Simulation summary

At the GGA-PBEsol level, the (100) face of WNi₃ (space group Pmmn, No. 59) (no spin) shows an electron work function of 5.22 eV.